Computed values

At the DFT-PBE level, ordered CdS0.6Te0.4 (space group R3m, no. 160) shows an enthalpy of formation of -0.53 eV per atom.